According to DFT-PBEsol, the (11-20) Be6NiZn surface (space group R-3m, rhombohedral) (t_film = 5.5 Å) has a D(E) averaged from about 0.2 eV below to about 0.2 eV above EF of 0.374 states/eV per atom.

At the DFT-r2SCAN level, ordered Si0.5Ge0.3Sn0.2 (space group Imm2, orthorhombic) shows a unit-cell parameter a of 4.046 Å, a unit-cell edge length b of 4.049 Å and a c of 28.78 Å.

At the SOGGA level, Ta substituting for Np in NpAl2 (space group Fd-3m) (1 in 8) (remark: doubtful: it includes the strain energy of another functional's geometry) shows a substitution energy E_sub of -0.07 eV.

According to DFT-r2SCAN, Mg2TaAlB8 (space group P6/mmm) has a D(E) averaged from about 0.4 eV below to about 0.4 eV above EF of 0.147 states/eV per atom.